| Compound | Space group | System | Method | Result |
|---|---|---|---|---|
| NbRu$_{5}$NiAl$_{5}$ intermetallic | I$\bar{4}$m2, no. 119 | neutral Ru vacancy (V$_\text{Ru}$) (next to 6 Al, 2 Nb and 6 Ru), 24-atom cell | r²SCAN | electronic density of states near the Fermi level (within about 0.4 eV) 0.342 states/eV per atom |
| ordered InSe$_{0.5}$S$_{0.5}$ | P3m1, no. 156 | neutral S interstitial (S$_\text{i}$), 36-atom cell | r2SCAN+D3(BJ) | computed largest energy gap near the Fermi level 0.974 eV; computed gap between the highest occupied and lowest unoccupied levels 0.974 eV |